Task: estimate the GGA-PBEsol result for CoRuNi16 (C2/m, No. 12).
Answer: ρ 9.569 g/cm³, mean nearest-neighbour (NN) spacing 2.448 Å, a-axis length 8.172 Å, b-axis length 7.397 Å, cell parameter along the c axis 6.977 Å and conventional unit cell angle β 115.2 °

Q: What does r²SCAN give for Ta7Cr (C2/m, No. 12)?
A: The ρ is 15.83 g/cm³, the mean nearest-neighbour (NN) spacing is 2.740 Å, the a-axis length is 9.768 Å, the b-axis length is 4.601 Å, the cell parameter along the c axis is 6.540 Å and the conventional unit cell angle β is 109.7 °.

Task: estimate the GGA-PBEsol result for Pd3In4 (C2/m, No. 12).
Answer: ρ 8.940 g/cm³, mean nearest-neighbour (NN) spacing 2.709 Å, a-axis length 7.151 Å, b-axis length 4.175 Å, cell parameter along the c axis 9.979 Å and conventional unit cell angle β 103.9 °

Q: What does GGA-PBEsol give for TaMnPtRh (I-4m2, No. 119)?
A: The ρ is 15.43 g/cm³, the mean nearest-neighbour (NN) spacing is 2.725 Å, the a-axis length is 3.869 Å, the cell parameter along the c axis is 7.676 Å and the average distance from the Pt site to its 12 nearest neighbors is 2.729 Å.